At the RPBE on r²SCAN geometries level, cadmium on the silicon site in CoSi2 (cobalt disilicide) (space group Fm-3m, No. 225) (remark: not checked against measurements) shows a solution energy (against bulk Cd and bulk Si) of 2.51 eV. According to ωB97X-D3(BJ), gaseous YH(tBu)2⁻ (doublet, rearranged, anion of: bis(tert-butyl)hydridoyttrium) has a Hirshfeld charge on the Y atom of 0.12 e and a Hirshfeld spin population on the Y atom of 0.82. According to r2SCAN, an extra La atom in amorphous WSi2 (relaxed from the largest voids, mean over sites) (remark: this method missed its lab check; a learned potential made the glass; other atoms move most in some hops; single hops understate the barrier to diffusion) has a barrier of the easiest single hop of 1.88 eV and a solution energy at the easiest hop's saddle (against bulk La) of 1.45 eV. At the PBEsol level, the band of the O-C stretch of CH3 bonded to O (the higher in wavenumber of 2 such; 2 modes per cell) at the reacting site after the step Hf-O-H* + Ti(OMe)4 → Hf-O-Ti(OMe)3* + MeOH (earlier: HfCl4 binds at O-H and loses Cl as HCl, then H2O replaces the grafted group's Cl with OH, releasing HCl (three times)) on α-cristobalite SiO2(101) slab bearing 4.9 single silanols (≡Si-OH) per square nanometer of surface (1.6 nm² supercell) (remark: not checked against measurements; the product may have lower forms; rough, from few k-points) shows an infrared intensity (per cell, summed over both in-plane directions) of 560 km/mol. According to ωB97M-V/SMD//B3LYP-D4 with no outer waters, [Pt(C2H8N2)(OH)(H2O)]⁺ dissolved in water (square planar, singlet, ligand bound by 2 amine N; ligand, in any protonation state: ethylenediamine) has an intrinsic atomic orbital charge on Pt of 0.79 e, an intrinsic atomic orbital charge on the ethylenediamine ligand of 0.66 e, an intrinsic atomic orbital charge on the water ligand of 0.19 e, an intrinsic atomic orbital charge on the hydroxide ligand of -0.64 e and an intrinsic atomic orbital charge on the most positive H of 0.448 e. According to r²SCAN+rVV10, the band of the symmetric C-H stretch of CH3 bonded to O (one mode per cell) at the reacting site before the step OMe* + H* → MeOH (earlier: MeOH dissociates at a bond to H) on bare (110)-oriented Mo (1.1 nm² supercell) has a mean length of the stretching bonds of 1.093 Å and a Cartesian force constant between the bond's two atoms (along the bond) of 30.0 eV/Å². At the r2SCAN level, Br migration by the interstitial mechanism in WC (space group P-6m2) (at rest Br takes a site of C and pushes that atom out, at the highest saddle for diffusion in three dimensions, Br next to 3 C and 4 W) shows a Bader charge of Br of -0.28 e and a Bader volume of Br of 11.6 Å³. At the r²SCAN+rVV10 level, a surface O atom (bonded to 2 H and Hf; donating an H bond to O; 0.1 Å below the adsorbate-free surface's top heavy atom) beside reacted SiI4 (split into I3Si (on O) and I (on Hf)) on a-HfO2 functionalized with OH at 6.7 groups/nm² (surface coverage 0.84 nm⁻²) (remark: one small patch, and a learned potential made the glass; other products may be lower) shows a shortest bond length O-H of 0.96 Å, a longest bond length O-H of 1.00 Å, a bond length O-Hf of 2.25 Å and a hydrogen-bond length from H to its acceptor (donated to O) of 1.66 Å. According to ωB97X-D3(BJ), the gas-phase reaction Ru(C2H5)Cp(CO)2 + Si(OH)(OSiH3)3 → Ru(OSi(OSiH3)3)Cp(CO)2 + C2H6 (second reactant: a molecular model of a lone silanol; surface modeled: silica) has a reaction entropy at 298 K and 1 bar of -60.1 J/(mol K) and a zero-point contribution to the reaction enthalpy of 0.5 kJ/mol. According to optB88-vdW//rev-vdW-DF2, an overlayer of CH2CHCH2 on Al-terminated NiAl(100) (1.0 nm² surface supercell) (remark: not checked against measurements; a forced packing, past saturation) has a mean formation energy per adsorbate (7.0 per nm², against CH4(g) and H2(g)) of 2.54 eV. According to rev-vdW-DF2, an ordered monolayer of the phosphonic acid C8H19O3P (R-PO(OH)2 → RPO3H* + ½ H2, R = octyl) on Re(0001) (clean surface) (coverage 4.36 molecules nm⁻², 2 per surface cell) (remark: not checked against measurements) has a reaction energy per molecule (from the uncoated surface and the gas, negative if favourable) of -2.88 eV, a reaction energy per area (from the uncoated surface and the gas, negative if favourable) of -12.6 eV/nm² and a work function of the uncoated surface of 5.29 eV. According to r²SCAN ΔSCF, Ge on Al's site next to Mg on Al's site in wurtzite AlN (space group P63mc) (charge 0, atom: Ge with 4 N at 1.83 to 1.89 Å, part of the defect) (remark: such values missed their lab check) has a core-level Ge 2p binding-energy shift (relative to Ge on Al's site at charge +1) of -0.59 eV, an initial-state part of the Ge 2p shift (relative to Ge on Al's site at charge +1) of -0.60 eV and a final-state (screening) part of the Ge 2p shift (relative to Ge on Al's site at charge +1) of 0.01 eV.